Computed values

Compound  Symmetry  Functional  Inverse range of the screening [Å⁻¹]
rhombohedral GeSiAs2  R3m, No. 160  a fit to the RPA's screening (on r2SCAN's bands)  1.20
monoclinic SrTa2Si4O14  Cm, No. 8  a fit to the RPA's screening (on r2SCAN's bands)  1.30